Computed values

DD-RSH-CAM predicts that Sc2GaAl3N6 [P3m1] has a calculated minimum vertical band gap of 3.694 eV. LDA predicts that Ga4AsBi3 [I-42m] has a volume per atom of 28.3 A^3/atom. SOGGA predicts that In2GeO [I-42d] has a DOS within ~0.2 eV of EF of 0.103 states/eV per atom. PET-MAD-S 1.6 (machine-learned potential) gives SrInF6 [Fm-3m] a lowest ω_opt(Γ) (< 0 if imaginary) of -43.69 cm⁻¹. HSE06 gives Ta8CuRuRh2 [I4/mmm] a formation enthalpy of -0.24 eV/atom. LDA predicts that GeSi2C3 [Cm] has a calculated minimum vertical band gap of 1.796 eV. r2SCAN predicts that CdSiAs2 (cadmium silicon arsenide) [P-4m2] (remark: without LO-TO splitting) has a top zone-centre optical mode of 422 cm⁻¹. PBEsol predicts that KSbTe2 [R-3m] (remark: doubtful) has a static dielectric constant ε0 of 36.7. HSE06 predicts that SrLaAgSSe2 [Cmcm] has a length of lattice vector a of 4.269 Å, a cell length b of 13.72 Å, a unit-cell edge length c of 10.85 Å, a density of 5.482 g/cc and an average nearest-neighbor distance of 2.739 Å. PBEsol predicts that B2AsSb [R3m] (+1.5% uniaxial strain along [1-100]) has a volume per atom of 16.0 A^3/atom. HSE06+D3(BJ) gives SiTe2 (silicon ditelluride) [Ibam] ((001)-plane biaxial strain: -1.5%) (remark: doubtful: the gap is so narrow that the bands may be crossed or inverted) a calculated minimum vertical band gap of 0.620 eV. r2SCAN gives ZnGeP2 (zinc germanium phosphide) [Pna21] a density of 4.169 g/cc, an average nearest-neighbor distance of 2.330 Å, a length of lattice vector a of 6.588 Å, a cell length b of 7.670 Å, a unit-cell edge length c of 6.305 Å and a ⟨d⟩ from the P site to its 4 NNs of 2.348 Å. Experimentally, ZnGeP2 (chalcopyrite, I-42d) has a density of 4.175 g/cm³.